Computed values

formula  space group  theory  result
Sc4Pd2Zn5  P2/m  r²SCAN  closest Zn–Zn contact distance 2.53 Å; shortest Pd–Zn distance 2.64 Å; shortest Sc–Pd distance 2.68 Å
RbNaPuCl6  P-31c  r2SCAN+rVV10  shortest Pu–Cl distance 2.61 Å; shortest Na–Cl distance 2.77 Å; shortest Rb–Cl distance 3.23 Å
Nb2Pd6Pt  C2/m  r²SCAN  closest Pd–Pd contact distance 2.68 Å; shortest Nb–Pd distance 2.70 Å; shortest Nb–Pt distance 2.74 Å
BaPt2CuGa4  R-3m  r²SCAN  shortest Cu–Ga distance 2.57 Å; shortest Pt–Ga distance 2.58 Å; shortest Ba–Ga distance 3.35 Å
Y8CP3Se3  R-3m  r²SCAN  shortest Y–C distance 2.57 Å; shortest Y–P distance 2.75 Å; shortest Y–Se distance 2.90 Å
Ce2ONSe  P3m1  r²SCAN  shortest Ce–N distance 2.28 Å; shortest Ce–O distance 2.35 Å; shortest Ce–Se distance 3.08 Å
Ru2SnP  Pmmn  r²SCAN  shortest Ru–P distance 2.31 Å; shortest Ru–Sn distance 2.78 Å
TiPdPtZn  F-43m  r²SCAN  shortest Pd–Zn distance 2.68 Å; shortest Ti–Pt distance 2.68 Å
Rb2U2VSe6  C2/m  r2SCAN+rVV10  shortest V–Se distance 2.70 Å; shortest U–Se distance 2.83 Å; shortest Rb–Se distance 3.40 Å
ScCo3C  Pm-3m  r²SCAN  shortest Co–C distance 1.92 Å; shortest Sc–Co distance 2.71 Å
Sr2C3  Fdd2  r²SCAN  closest C–C contact distance 1.33 Å; shortest Sr–C distance 2.69 Å
TaFe4Cu  F-43m  r²SCAN  closest Fe–Fe contact distance 2.37 Å; shortest Fe–Cu distance 2.78 Å; shortest Ta–Fe distance 2.78 Å
La4GeSb2Se  P2/m  r2SCAN+rVV10  shortest La–Ge distance 3.09 Å; shortest La–Se distance 3.14 Å; shortest La–Sb distance 3.21 Å
Y3Mg3Ag2Zn  P-62m  r²SCAN  shortest Mg–Zn distance 2.77 Å; shortest Mg–Ag distance 2.97 Å; shortest Y–Ag distance 3.09 Å
SrLa4Al4TiO15  Cmmm  r²SCAN  shortest Al–O distance 1.89 Å; shortest Ti–O distance 1.91 Å; shortest La–O distance 2.61 Å; shortest Sr–O distance 2.69 Å
Mg2Ni5P3  Cmc21  r²SCAN  shortest Ni–P distance 2.19 Å; shortest Mg–P distance 2.50 Å; shortest Mg–Ni distance 2.55 Å
C14H9BrO3S  P2_1  r2SCAN+rVV10  shortest C–H distance 1.08 Å; shortest C–O distance 1.24 Å; closest C–C contact distance 1.35 Å; shortest C–S distance 1.70 Å; shortest C–Br distance 1.89 Å
MnNi7  Fm-3m  r²SCAN  shortest Mn–Ni distance 2.48 Å; closest Ni–Ni contact distance 2.48 Å
Y2Au3Al4Sn  P-4m2  r²SCAN  shortest Au–Al distance 2.41 Å; shortest Al–Sn distance 2.70 Å; shortest Y–Al distance 3.25 Å
YAu6Ga2  C2/m  r²SCAN  closest Ga–Ga contact distance 2.52 Å; shortest Au–Ga distance 2.59 Å; shortest Y–Au distance 3.06 Å
Ca2MnTaO6  P-1  r2SCAN+U  shortest Mn–O distance 1.92 Å; shortest Ta–O distance 1.96 Å; shortest Ca–O distance 2.32 Å
Sc5Ni2Al4  Pbam  r²SCAN  shortest Sc–Ni distance 2.56 Å; shortest Ni–Al distance 2.65 Å; shortest Sc–Al distance 2.90 Å
C26H24Br2CoN4O8  P-1  r2SCAN+rVV10  shortest H–O distance 0.97 Å; shortest N–H distance 1.02 Å; shortest H–C distance 1.08 Å; shortest C–O distance 1.25 Å; shortest N–C distance 1.33 Å; closest C–C contact distance 1.39 Å
NaNp2F8  C2/m  r2SCAN+U  shortest Np–F distance 2.23 Å; shortest Na–F distance 2.28 Å